Computed values

1. Sm-Pd-Hg compound SmPdHg [P$\bar{6}$2m, No. 189]: r2SCAN meta-GGA interband imaginary permittivity ε″ at 0.5 eV 83, interband imaginary permittivity ε″ at 0.75 eV 60, interband imaginary permittivity ε″ at 1 eV 33, interband imaginary permittivity ε″ at 1.25 eV 23, interband imaginary permittivity ε″ at 1.5 eV 15, interband imaginary permittivity ε″ at 2 eV 15
2. BaNiAs [P213]: r2SCAN meta-GGA interband imaginary permittivity ε″ at 3 eV 7.5, interband imaginary permittivity ε″ at 5 eV 6.6
3. Mg-Rh-Ga compound Mg$_3$RhGa [Cmcm, No. 63]: r2SCAN meta-GGA interband imaginary permittivity ε″ at 3 eV 14, interband imaginary permittivity ε″ at 5 eV 5.5
4. Ba-Cu-In compound BaCuIn$_6$ [P4/mmm, No. 123]: r2SCAN meta-GGA interband imaginary permittivity ε″ at 3 eV 15, interband imaginary permittivity ε″ at 5 eV 3.4
5. yttrium ruthenium germanide Y$_3$RuGe$_3$ [C2/m, No. 12]: r2SCAN meta-GGA interband imaginary permittivity ε″ at 3 eV 13, interband imaginary permittivity ε″ at 5 eV 10
6. Ba-Mg-Zn compound Ba$_4$MgZn$_3$ [P4/mmm, No. 123]: r2SCAN meta-GGA interband imaginary permittivity ε″ at 0.5 eV 35, interband imaginary permittivity ε″ at 0.75 eV 29, interband imaginary permittivity ε″ at 1 eV 25, interband imaginary permittivity ε″ at 1.25 eV 15, interband imaginary permittivity ε″ at 1.5 eV 9.4, interband imaginary permittivity ε″ at 2 eV 14
7. Pd-Ag-Al compound PdAg$_2$Al$_6$ [Immm, No. 71]: r2SCAN meta-GGA interband imaginary permittivity ε″ at 0.5 eV 35, interband imaginary permittivity ε″ at 0.75 eV 15, interband imaginary permittivity ε″ at 1 eV 5.8, interband imaginary permittivity ε″ at 1.25 eV 3.3, interband imaginary permittivity ε″ at 1.5 eV 2.2, interband imaginary permittivity ε″ at 2 eV 3.7
8. Sr2CaSn6 [C2/m]: r2SCAN meta-GGA interband imaginary permittivity ε″ at 3 eV 16, interband imaginary permittivity ε″ at 5 eV 4.6
9. Sr-Pd-Pt-Ga compound SrPdPt$_2$Ga$_4$ [R$\bar{3}$m, No. 166]: r2SCAN meta-GGA interband imaginary permittivity ε″ at 3 eV 6.2, interband imaginary permittivity ε″ at 5 eV 6.3
10. titanium zinc carbide Ti$_2$ZnC [R$\bar{3}$m, No. 166]: r2SCAN meta-GGA interband imaginary permittivity ε″ at 3 eV 15, interband imaginary permittivity ε″ at 5 eV 8.2
11. Zr-Fe-Co-Sn compound ZrFeCoSn [F$\bar{4}$3m, No. 216]: r2SCAN meta-GGA interband imaginary permittivity ε″ at 0.5 eV 36, interband imaginary permittivity ε″ at 0.75 eV 34, interband imaginary permittivity ε″ at 1 eV 20, interband imaginary permittivity ε″ at 1.25 eV 19, interband imaginary permittivity ε″ at 1.5 eV 17, interband imaginary permittivity ε″ at 2 eV 15
12. Sc-Co-Cu-Al compound Sc$_4$CoCu$_2$Al [R$\bar{3}$m, No. 166]: r2SCAN meta-GGA interband imaginary permittivity ε″ at 0.5 eV 71, interband imaginary permittivity ε″ at 0.75 eV 43, interband imaginary permittivity ε″ at 1 eV 24, interband imaginary permittivity ε″ at 1.25 eV 15, interband imaginary permittivity ε″ at 1.5 eV 12, interband imaginary permittivity ε″ at 2 eV 13
13. Hf4ZrCu [P4/mmm]: r2SCAN meta-GGA interband imaginary permittivity ε″ at 3 eV 13, interband imaginary permittivity ε″ at 5 eV 7.9
14. calcium nickel gallium germanide CaNiGa$_3$Ge [I4mm, No. 107]: r2SCAN meta-GGA interband imaginary permittivity ε″ at 0.5 eV 82, interband imaginary permittivity ε″ at 0.75 eV 56, interband imaginary permittivity ε″ at 1 eV 42, interband imaginary permittivity ε″ at 1.25 eV 37, interband imaginary permittivity ε″ at 1.5 eV 28, interband imaginary permittivity ε″ at 2 eV 31
15. Cu-Au-In compound Cu$_2$AuIn [Pmmn, No. 59]: r2SCAN meta-GGA interband imaginary permittivity ε″ at 0.5 eV 32, interband imaginary permittivity ε″ at 0.75 eV 23, interband imaginary permittivity ε″ at 1 eV 12, interband imaginary permittivity ε″ at 1.25 eV 9.0, interband imaginary permittivity ε″ at 1.5 eV 7.3, interband imaginary permittivity ε″ at 2 eV 5.7
16. Ca-Ir-Ga-Sn compound CaIrGaSn [C2/m, No. 12]: r2SCAN meta-GGA interband imaginary permittivity ε″ at 0.5 eV 43, interband imaginary permittivity ε″ at 0.75 eV 28, interband imaginary permittivity ε″ at 1 eV 22, interband imaginary permittivity ε″ at 1.25 eV 19, interband imaginary permittivity ε″ at 1.5 eV 18, interband imaginary permittivity ε″ at 2 eV 14